At the PBEsol level, Na6Ga2As3P [Cm] shows a minimum optical phonon frequency ω_min at the Γ point (imaginary modes negative) of 42.97 cm^-1.